Crystal	Space group	Case	Method	Energy of Mn²⁺'s emission from r2SCAN+U [eV]
PbZnSiO$_4$	Pna2$_1$	-	r²SCAN+U, scaled to measurement	1.70
wurtzite ZnS	P63mc	-	r²SCAN+U, scaled to measurement	2.21
MgP4O6Cl10	P-1	-	r²SCAN+U, scaled to measurement	1.99
CdZn3S4	P-43m	ion: Mn2+, site: Zn	r²SCAN+U, scaled to measurement	2.218
CaYO(BO$_3$)	Pnma	-	r²SCAN+U, scaled to measurement	2.05
CaZn$_2$F$_6$	P$\bar{3}$1m	ion: Mn2+, site: Ca	r²SCAN+U, scaled to measurement	2.329
MgSbS2Cl	C2/m	-	r²SCAN+U, scaled to measurement	1.91
Ca4ZnO5	R-3m	-	r²SCAN+U, scaled to measurement	1.67